crystal	theory	cell parameter a [Å]	c [Å]	lab value
corundum-type Mg4Ta2O9	RPBE	5.255	14.316	a = 5.17, c = 14.143 Å (Nb2Mn4O9 type)